Calculated properties

DFT (r2SCAN) run on TiCo₃ in #139, (1 0 0) surface, 3.6 Å thick film (remark: doubtful) finished: density of states N(E) averaged over approximately EF ± 0.2 eV = 1.031 states/eV per atom, spin polarization near the Fermi level = -17.57 %, maximum spin magnetic moment on a single atom = 1.669 μ_B
DFT (PBEsol) run on Sr₄SnP in #123, (1 0 1) surface, 13.1 Å thick film finished: density of states N(E) averaged over approximately EF ± 0.2 eV = 0.567 states/eV per atom
DFT (r2SCAN) run on La₂Rh₂Au in #65 finished: density of states N(E) averaged over approximately EF ± 0.2 eV = 0.594 states/eV per atom
DFT (PBEsol) run on BaNiSi, (001) film, about 8 Å thick (on the ordered crystal's own axes) finished: density of states N(E) averaged over approximately EF ± 0.2 eV = 0.849 states/eV per atom
DFT (LDA) run on WPt₅ in #155, (101̄0) surface, 5.5 Å thick film finished: density of states N(E) averaged over approximately EF ± 0.2 eV = 0.881 states/eV per atom
hybrid DFT (HSE06) run on Zr₂Pt₂Ga in #15 finished: density of states N(E) averaged over approximately EF ± 0.2 eV = 0.639 states/eV per atom
DFT (PBEsol) run on TaW₂MoN₄ in #187 finished: density of states N(E) averaged over approximately EF ± 0.2 eV = 0.333 states/eV per atom, polycrystalline shear modulus in the Voigt-Reuss-Hill approximation = 235.2 GPa, isotropic Young's modulus in the Voigt–Reuss–Hill (VRH) scheme = 587.8 GPa, C11 = 655.7 GPa, C12 = 233.0 GPa, C13 = 237.8 GPa
DFT (LDA) run on TaMoS3Te in P2/m, sheet, 1 layer finished: density of states N(E) averaged over approximately EF ± 0.2 eV = 0.562 states/eV per atom
DFT (PBEsol) run on YB₂C in #55, (1 0 0) surface, 10.0 Å thick film finished: density of states N(E) averaged over approximately EF ± 0.2 eV = 0.203 states/eV per atom
DFT (PBEsol) run on CaNiRuGe₂ in #119, (1 0 0) surface, 6.0 Å thick film finished: density of states N(E) averaged over approximately EF ± 0.2 eV = 0.714 states/eV per atom
hybrid DFT (HSE06) run on RhCoCu2Al6 in P3m1, (11-20) surface, 4.1 Å film (remark: doubtful) finished: density of states N(E) averaged over approximately EF ± 0.2 eV = 0.357 states/eV per atom
r²SCAN+D4+SOC run on ordered InSbSe₁.₅Te₁.₅ in #12, sheet, 1 layer thick finished: density of states N(E) averaged over approximately EF ± 0.2 eV = 0.398 states/eV per atom
r²SCAN+SOC run on Ti5AuIn4 in P4/mmm finished: density of states N(E) averaged over approximately EF ± 0.2 eV = 0.793 states/eV per atom
DFT (r2SCAN) run on Sr₂LaAg₆, (10-10) film, approximately 14 Å in thickness, {11-20}-oriented with respect to the parent hexagonal axes finished: density of states N(E) averaged over approximately EF ± 0.2 eV = 0.525 states/eV per atom
r²SCAN+SOC run on HfZr₃CN₃ in #99, (1 1 0) surface, 6.9 Å thick film finished: density of states N(E) averaged over approximately EF ± 0.2 eV = 0.218 states/eV per atom
r²SCAN+D3(BJ)-ATM run on HfTiNbPd in P4mm, (110) surface, 11.5 Å film finished: density of states N(E) averaged over approximately EF ± 0.2 eV = 1.108 states/eV per atom
DFT (PBEsol) run on Ba2LaAg6, (10-10) film, about 7 Å thick ({11-20} on the underlying hexagonal axes), with Au for the outermost Ag (remark: doubtful) finished: density of states N(E) averaged over approximately EF ± 0.2 eV = 0.680 states/eV per atom
r²SCAN+SOC run on V₄WRu in #123, (1 1 0) surface, 8.4 Å thick film finished: density of states N(E) averaged over approximately EF ± 0.2 eV = 0.961 states/eV per atom
DFT (r2SCAN) run on Zr2PtNi2 in P4/mbm, (100) surface, 3.4 Å film (remark: doubtful) finished: density of states N(E) averaged over approximately EF ± 0.2 eV = 0.950 states/eV per atom
HSEsol run on SrMnSb2 in P4/nmm, (101) surface, 8.1 Å film (remark: not the ground state) finished: density of states N(E) averaged over approximately EF ± 0.2 eV = 0.288 states/eV per atom, spin polarization near the Fermi level = 3.58 %, maximum spin magnetic moment on a single atom = 3.760 μ_B
r²SCAN+D3(BJ) run on Au₃In₅Sb in #44, (0 1 0) surface, 20.9 Å thick film finished: density of states N(E) averaged over approximately EF ± 0.2 eV = 0.368 states/eV per atom
rMS-RPBEl run on CaNiSi2 in P63/mmc, (11-20) surface, 9.6 Å film finished: density of states N(E) averaged over approximately EF ± 0.2 eV = 0.406 states/eV per atom
DFT (r2SCAN) run on MoPt₂Si₂Ge, (010) film, ≈9-Å-thick layer with the outermost Si substituted by V, indices in the ordered crystal's lattice basis finished: density of states N(E) averaged over approximately EF ± 0.2 eV = 0.615 states/eV per atom
hybrid DFT (HSE06) run on Ta₃Cr, (110) film, approximately 9 Å thick, with Mn on the outermost Cr sites finished: density of states N(E) averaged over approximately EF ± 0.2 eV = 0.713 states/eV per atom
vdW-DF3-opt2 run on ordered Zr₀.₅Ti₀.₅Si₀.₅Ge₀.₅ in #6 finished: density of states N(E) averaged over approximately EF ± 0.2 eV = 0.376 states/eV per atom
hybrid DFT (HSE06) run on GdCuCd in #189 finished: density of states N(E) averaged over approximately EF ± 0.2 eV = 0.565 states/eV per atom, spin polarization near the Fermi level = 19.08 %, maximum spin magnetic moment on a single atom = 7.236 μ_B
EV93 run on Fe₂Pt in #141, (0 0 1) surface, 22.6 Å thick film finished: density of states N(E) averaged over approximately EF ± 0.2 eV = 0.823 states/eV per atom, spin polarization near the Fermi level = -67.73 %, maximum spin magnetic moment on a single atom = 2.991 μ_B
PBEsol+SOC run on Mn₃Sb, (111) film, approximately 9 Å thick, with Ni on the outermost Mn sites finished: density of states N(E) averaged over approximately EF ± 0.2 eV = 1.129 states/eV per atom, maximum spin magnetic moment on a single atom = 2.251 μ_B, maximum absolute site-resolved orbital moment m_orb = 0.025 μ_B
DFT (PBEsol) run on PdNiSn in P21/m, (100) surface, 7.7 Å film finished: density of states N(E) averaged over approximately EF ± 0.2 eV = 0.644 states/eV per atom
rev-vdW-DF2 run on InSn in #59, (0 0 1) surface, 13.4 Å thick film finished: density of states N(E) averaged over approximately EF ± 0.2 eV = 0.418 states/eV per atom
DFT (PBEsol) run on half-Heusler NiMnSb in #216, (1 1 0) surface, 8.2 Å thick film finished: density of states N(E) averaged over approximately EF ± 0.2 eV = 0.371 states/eV per atom, spin polarization near the Fermi level = 59.70 %, maximum spin magnetic moment on a single atom = 3.781 μ_B
HISS run on CaYCu₂Ge₂ in #164, (112̄0) surface, 4.2 Å thick film finished: density of states N(E) averaged over approximately EF ± 0.2 eV = 0.326 states/eV per atom